First-principles data

Crystal; Case; Functional; Remark; Σq_IAO(outer H2O) [e]
[Zr(C₇H₅O₂)(OH)₃(H₂O)₂] in water; "octahedral, singlet, ligand bound by 1 carboxyl O; ligand, in any protonation state: benzoate"; ωB97M-V/SMD//B3LYP-D4 with 12 explicit outer waters; -; 0.15
[WO₂(C₄H₃O₅)(OH)]²⁻ anion in water; "octahedral, singlet, ligand bound by 1 alcohol O and 2 carboxyl O; ligand, in any protonation state: L-malate"; ωB97M-V/SMD//B3LYP-D4 with 12 explicit outer waters; -; -0.55
aqueous [Cr(HSO₄)(H₂O)₅]²⁺ ion; "octahedral, quartet, ligand bound by 1 sulfuryl O, protonated at sulfuryl O; ligand, in any protonation state: sulfate"; ωB97M-V/SMD//B3LYP-D4 with 12 explicit outer waters; -; 0.98
aqueous [Y(H₂PO₄)₂(H₂O)₆]⁺ ion; "square antiprismatic, singlet, ligand bound by 2 phosphoryl O, protonated at phosphoryl O ×4; ligand, in any protonation state: phosphate"; ωB97M-V/SMD//B3LYP-D4 with 12 explicit outer waters; -; 0.49
aqueous [Cu(C₂H₈N₂)(OH)(H₂O)]⁺ ion; "square planar, doublet, ligand bound by 2 amine N; ligand, in any protonation state: ethylenediamine"; ωB97M-V/SMD//B3LYP-D4 with 12 explicit outer waters; -; -0.02
aqueous [Ni(C₆H₅N₃)₂(H₂O)₄]²⁺ ion; "octahedral, triplet, ligand bound by 2 ring N, protonated at ring N ×2; ligand, in any protonation state: benzotriazole"; ωB97M-V/SMD//B3LYP-D4 with 12 explicit outer waters; -; 0.41
aqueous [Ti(C₂H₈O₇P₂)(OH)₂(H₂O)₂]²⁺ ion; "octahedral, singlet, ligand bound by 2 phosphoryl O, protonated at alcohol O and phosphoryl O ×4; ligand, in any protonation state: 1-hydroxyethane-1,1-diphosphonate"; ωB97M-V/SMD//B3LYP-D4 with 12 explicit outer waters; a species often fell apart among outer waters; 0.99
aqueous [Sr(C₆H₅O₂)(H₂O)₇]⁺ ion; "square antiprismatic, singlet, ligand bound by 1 phenolic O, protonated at phenolic O; ligand, in any protonation state: catecholate"; ωB97M-V/SMD//B3LYP-D4 with 12 explicit outer waters; -; 0.14